DFT results

When TbTiVN4 in P212121 is calculated with DFT-r2SCAN, the formation energy is -1.42 eV/atom.
When VO(OH) in Pnma is calculated with r2SCAN+U, the density is 3.96 g/cm³ and the energy above competing phases is -12 meV/atom. In experiments on it, the density is 4 g/cm³ (montroseite).
When PtSnO in P2₁/c is calculated with r2SCAN+rVV10, the density is 11.46 g/cm³, the energy above competing phases is 202 meV/atom, the cohesive energy is 5.16 eV/atom and the states at Fermi level is 0.24 per eV per atom.
When GaCrMoTe₄ in P3 is calculated with r2SCAN+rVV10 (remark: the magnetic order is undecided), the magnetic moment is 0.57 μB/atom.
When KMgSb in P4/nmm is calculated with DFT-r2SCAN, the electronic permittivity by r2SCAN is 6.56.
When Ca₄C₃ in Pc is calculated with DFT-r2SCAN, the formation energy is -0.18 eV/atom.
We ran r2SCAN+U+rVV10 on V₂WO₇ in P6₃/mmc (remark: the magnetic order is undecided) and found that its largest atomic moment is 0.85 μB, its magnetisation is 0.00 T, its size of the spin polarisation at Fermi level is 0.00 % and its lead of parallel spins over the best other order is -3 meV per magnetic atom.
We ran DFT-HSE06 on Zr₂TiMo₄Se₁₄ in P312 and found that its calculated band gap is 0.68 eV.
When Ni₂TeS₂ in P3̄ is calculated with r2SCAN+rVV10, the volume is 17.2 Å³/atom.
We ran DFT-HSE06 on HgMnTe in P4/nmm and found that its volume is 34.8 Å³/atom.
When LiCa₃OsO₆ in R3̄c is calculated with DFT-r2SCAN, the magnetic moment is 0.00 μB/atom.
When BeCN₂ in Cmc2₁ is calculated with DFT-r2SCAN, the calculated band gap is 1.32 eV.